- Sn$_{2}$PtSe$_{3}$S$_{3}$ (P1): r2SCAN (remark: doubtful: it includes the strain energy of another functional's geometry) energy of mixing from Sn2PtSe6 and Sn2PtS6 in the P-31m structure 3.345 meV/atom